Calculated properties

## NaVN2 [R3]
DFT (r2SCAN) results
formation energy: -0.87 eV/atom

## K$_{15}$Ga$_{15}$O$_{28}$(NH$_{2}$)F$_{3}$ [P1]
hybrid DFT (HSE06) results
formation energy: -1.89 eV/atom

## Pt3RhSe4I2F2 [P1]
rev-vdW-DF2 results
formation energy: -0.53 eV/atom

## AcNiIrGa$_{2}$ [P4/nmm]
DFT-LDA results
formation energy: -0.62 eV/atom

## YAlO$_{3}$ [C2/c]
DFT (r2SCAN) results
formation energy: -3.62 eV/atom
experiment: YAlO3 (perovskite, Pnma): formation enthalpy -1813.4 kJ/mol (298 K)

## LiSr3AlSb2Se2 [P21/c]
r2SCAN+rVV10 results
formation energy: -1.51 eV/atom

## Li$_{3}$Sr$_{2}$CuSi$_{2}$O$_{8}$ [P2$_{1}$2$_{1}$2]
DFT (r2SCAN) results
formation energy: -2.68 eV/atom

## Rb$_{2}$VPN$_{4}$ [F-43m]
DFT (r2SCAN) results
formation energy: -0.86 eV/atom

## V$_{10}$Si$_{3}$O$_{16}$ [R-3m]
DFT (r2SCAN) results
formation energy: -2.50 eV/atom

## Ba3BiO5 [P4/m]
r2SCAN+rVV10 results
formation energy: -2.38 eV/atom

## MgZnO2 [Pmc21]
DFT (r2SCAN) results
formation energy: -2.25 eV/atom

## GdAsO4 [P21/c]
DFT (r2SCAN) results
formation energy: -2.54 eV/atom